crystal  space group  system  functional  result
orthorhombic YbHfO3  #62  temperature: 300, mass of: Hf, mass: 45.0  Boltzmann equation in r2SCAN, with Hf's mass set to 45  coherence fraction κC/(κP + κC) at room temperature from r2SCAN BTE calculations with one element's mass modified 9 %; 4-phonon to total scattering rate ratio τ_4ph⁻¹/τ_tot⁻¹ for heat-carrying modes with one element's mass rescaled (phonon BTE, r2SCAN, 300 K) 15 %; phonon mean free path at 50% cumulative lattice thermal conductivity at room temperature (BTE, r2SCAN, one element's mass changed) 76.9 nm
trigonal Bi2Po3  #164  -  r2SCAN+D4  magnetic moment 0.00 μB/atom